With DFT-r2SCAN, we obtain for Mn15FeV4N20 (P-4) a net magnetic moment of 0.33 μB per atom.

Calculations on NiGe2 (Fm-3m, cubic) with DFT-r2SCAN yield a volume of 15.3 Å³ per atom.

Calculations on SrMg2Ni9 (P4/mbm, tetragonal) with DFT-r2SCAN yield a shear modulus of 67 GPa and a Young's modulus of 170 GPa.

Calculations on NiNb3F18 (R-3) with r2SCAN+rVV10 yield a formation energy of -3.09 eV per atom.

Calculations on NaPrTe2 (R-3m, rhombohedral) with r2SCAN+rVV10 (remark: 4f moments left out) yield a net magnetic moment of 0.00 μB per atom.

Calculations on O vacancy in ZrO2 (P42/nmc) with the study of a defect in HSE06 (with r2SCAN's lattice and size correction) yield a defect's donor level by HSE06, below the conduction-band bottom of 1.19 eV and a distance of the anion vacancy's deepest level from a band edge, by HSE06 of 1.19 eV.

Calculations on Ac2TiO5 (Pnma, orthorhombic) with DFT-r2SCAN yield a volume of 16.7 Å³ per atom.

With DFT-r2SCAN, we obtain for the (01-12) ordered LiBa0.5Sr0.5P surface (P-3m1, trigonal) a surface energy of 0.72 J/m².